Calculated properties

According to LDA, a (100) film of TaIr2Ga (thickness ≈ 8 Å, indexed as {110} in the underlying tetragonal cell, In substituted for the outermost Ga) has a calculated bandgap energy of 0.00 eV.

According to PBEsol, Ta3V2C5 (space group C2/m) has an E_form of -0.60 eV atom⁻¹.